{"compound": "GeSb₂Se₂Te₂", "space_group": "R3m", "method": "MS2", "remark": "doubtful: it includes the strain energy of another functional's geometry", "formation enthalpy [eV atom⁻¹]": -0.13}
{"compound": "GaAlSb2", "space_group": "P3m1", "system": "neutral Al-on-Ga antisite, 36-atom cell, from the pure elements", "method": "r2SCAN", "E_f [eV]": -0.09}
{"compound": "TaNbCN", "space_group": "R3m", "system": "(112̄0)-oriented surface, t_film = 7.9 Å", "method": "optB88-vdW", "E_vac − E_F [eV]": 4.26}
{"compound": "Ge₂PBr", "space_group": "Pmn2₁", "system": "two-dimensional crystal, thickness of 2 layers", "method": "LDA", "VBM depth below vacuum [eV]": 5.50}
{"compound": "ZrTiO4", "space_group": "I41/a", "method": "PBEsol", "lattice parameter a [Å]": 4.947, "lattice parameter c [Å]": 10.41, "ρ_calc [g/cc]": 5.293, "avg. NN distance r_NN [Å]": 1.894, "minimum atomic pair distance r_min [Å]": 1.845, "measured": "ZrTiO4 (orthorhombic, Pbcn): density = 5.15 g/cm³ (theoretical density from unit cell)"}
{"compound": "InP", "system": "(110)-oriented slab, film thickness ~8 Å", "method": "HSE06@PBE", "electron affinity χ [eV]": 3.80}
{"compound": "C15b HfNi₅", "system": "point defect Au_Ni (16-fold site), 1 of 20 replaced", "method": "PBEsol", "lattice parameter a [Å]": 6.615, "average of the 16 shortest interatomic distances from the doping site [Å]": 2.804, "per-atom volume change ΔV/V_0 [%]": 1.651}
{"compound": "Si2CGe", "space_group": "P3m1", "system": "neutral Si vacancy (site 5 of 6), 36-atom cell", "method": "revTPSS", "density of states within about 0.4 eV of the Fermi energy [states/eV per atom]": 0.252}
{"compound": "Al3NPAs", "space_group": "P3m1", "method": "PET-OMAD-S+D3(BJ) (machine-learned potential)", "formation enthalpy [eV atom⁻¹]": -0.48}
{"compound": "Ba₂BiSbO₄Cl₂", "space_group": "Amm2", "system": "point defect Vac_Cl× (4-fold site), cell size N_atoms = 30", "method": "HSE06", "calculated maximum bandgap in the neighbourhood of the Fermi energy [eV]": 2.545, "calculated HOMO-LUMO gap [eV]": 0.761, "net spin magnetisation per cell [Bohr magnetons]": 1, "largest local spin magnetic moment μ_spin [Bohr magnetons]": 0.057}
{"compound": "ScInAlN₃", "space_group": "P3m1", "system": "point defect Vac_Al×, 24-atom cell, chemical potentials of the pure elements", "method": "PBEsol", "E_f [eV]": 7.51}
{"compound": "SrTiO₃", "space_group": "P4/mmm", "system": "point defect N_O (site 2 of 2), +1% equibiaxial strain parallel to (001), N doping level 16.7%", "method": "AM05", "net spin magnetisation per cell [Bohr magnetons]": 0.944, "largest local spin magnetic moment μ_spin [Bohr magnetons]": 0.555}
{"compound": "K₂BiSbO₆", "space_group": "R3", "method": "LDA", "CBM effective mass [m_e]": 0.50}
{"compound": "CuPt-ordered In₀.₅Ga₀.₅As", "system": "point defect Zn_In, 1 of 7 replaced", "method": "PBE", "remark": "doubtful: it includes the strain energy of another functional's geometry", "substitution energy [eV]": 0.41}
{"compound": "zincblende CuCl", "system": "point defect S_Cl, 1 of 16 replaced", "method": "PBEsol", "lattice parameter a [Å]": 5.294, "average of the 4 shortest interatomic distances from the doping site [Å]": 2.147, "per-atom volume change ΔV/V_0 [%]": -0.044}
{"compound": "As₂Se₃", "system": "point defect Vac_Se× (site 2 of 3) in a sheet, cell size N_atoms = 30", "method": "PBE", "electron affinity χ [eV]": 4.47}